First-principles data

1. BN (space group F-43m), Al migration by the vacancy mechanism, zinc-blende, on B's site, paired with a vacancy of B, charge -3: HSE three-dimensional migration energy 3.36 eV, highest saddle-point energy for solute jumps 0.54 eV
2. rutile germanium oxide (space group #136), diffusion of interstitial Ga, q = +3: r²SCAN migration barrier along [0 0 1] 0.38 eV, activation barrier for 3D migration (upper bound) 2.36 eV